Computed values

We ran TASK on an O vacancy near the interface of HfO2/SiO2 on Si(001) (2.7 Å into the amorphous HfO2 from interface 2, the first interface of SiO2 with HfO2, at a site bonded to 3 Hf) (remark: one site in one model; a lower structure may be missing; the same calculation in HSE06 missed its lab check) and found that its transition level above valence band of Si (+2/+1) is 0.46 eV.